Computed values

According to PW91, the (100) surface of rutile SnO2 (P42/mnm) (11.9 Å film) (remark: doubtful: it includes the strain energy of another functional's geometry) has a specific surface energy of 1.1 J/m2.